* CdAl8 (I4/mmm): PET-MAD-S 1.6 (machine-learned potential) (remark: without LO-TO splitting) maximum zone-center phonon frequency (no LO-TO splitting) 295 cm-1
* BaMg2Cu3 (P4/mmm): HSE (remark: without LO-TO splitting) maximum zone-center phonon frequency (no LO-TO splitting) 260 cm-1
* Au6AgAl2 (Fmmm): PET-OMat-S (machine-learned potential) (remark: without LO-TO splitting) maximum zone-center phonon frequency (no LO-TO splitting) 240 cm-1
* LuCuP<sub>2</sub> (P4/nmm, #129): SevenNet-0 (machine-learned potential) (remark: without LO-TO splitting) maximum zone-center phonon frequency (no LO-TO splitting) 283 cm-1
* niccolite (nickel arsenide), (10-10) in-plane biaxial strain of -1.5%: GGA-PBEsol (remark: without LO-TO splitting) maximum zone-center phonon frequency (no LO-TO splitting) 320 cm-1
* Ti<sub>4</sub>NbMo<sub>5</sub> (P4/mmm, #123): PET-OMat-S (machine-learned potential) (remark: without LO-TO splitting) maximum zone-center phonon frequency (no LO-TO splitting) 254 cm-1
* LaYBi<sub>2</sub> (P4/mmm, #123): r²SCAN (remark: without LO-TO splitting) maximum zone-center phonon frequency (no LO-TO splitting) 133 cm-1
* Hf3Fe4Ga (R-3m): MACE-MPA-0 (machine-learned potential) (remark: without LO-TO splitting) maximum zone-center phonon frequency (no LO-TO splitting) 235 cm-1